Ta3Se5S, freestanding sheet
functional: PBE
workfunction: 5.44 eV

tetragonal ZnIn2 in I4/mcm, (101)-oriented surface, slab thickness = 10.9 Å
functional: PBE
workfunction: 3.97 eV

hexagonal close-packed Na, (0001)-oriented surface, slab thickness = 9.3 Å
functional: PBEsol
workfunction: 2.99 eV
measured: Na (phase not stated): work function 2.75 eV (polycrystal or average over low-index faces)

NiAs-type CrSb, (11-20)-oriented surface, slab thickness = 6.0 Å
functional: PBEsol
workfunction: 4.39 eV

PtGe2 in Pnnm, (010) surface, 12.4 Å film
functional: PBE
workfunction: 4.66 eV

GeSe2, Zr substitutional on Ge (Zr(Ge)) in a sheet, 1 out of 12
functional: PBEsol
workfunction: 5.75 eV

monoclinic TaWS2Te2 in Cm, freestanding sheet, layer count 2
functional: vdW-DF-cx
remark: doubtful
workfunction: 5.61 eV

LaTe3, Se substituting for Te (5-fold site) in a sheet, 1 in 24
functional: WC
workfunction: 5.33 eV

orthorhombic BaSrBi in Imm2, (100)-oriented surface, slab thickness = 10.3 Å
functional: PBEsol
workfunction: 2.37 eV

tetragonal GaSn in I-4m2, (100)-oriented surface, slab thickness = 11.1 Å
functional: LDA
workfunction: 4.21 eV

delta-AuSn in P63/mmc, (10-10) surface, 7.5 Å film
functional: PBE+D3(BJ)
workfunction: 4.17 eV

orthorhombic HfTaNbC3 in Imm2, (010)-oriented surface, slab thickness = 11.2 Å
functional: WC
workfunction: 3.37 eV

trigonal Be2GaTi3 in P-3m1, (10-10)-oriented surface, slab thickness = 11.0 Å
functional: r2SCAN
workfunction: 3.56 eV

B20 CoGe in P213, (001)-oriented surface, slab thickness = 9.3 Å
functional: LAK
workfunction: 4.45 eV

ReSTe in F-43m, (001) surface, 5.1 Å film
functional: HSE03
workfunction: 4.99 eV

tetragonal RuO2 in P42/mnm, (100)-oriented surface, slab thickness = 6.7 Å
functional: PBE
workfunction: 5.72 eV
measured: RuO2 (P42/mnm): work function 5 eV